Calculated properties

At the LAK on r2SCAN geometries level, a Zn atom (bonded to 4 O at 1.90 to 2.07 Å) in amorphous InGaZnO4 of low density (5.53 g/cm³) (defect-free, quenched sample 6) (remark: such values missed their lab check; a learned potential made the glass) shows a ⁶⁷Zn NMR quadrupolar coupling parameter C_Q of -26.8 MHz.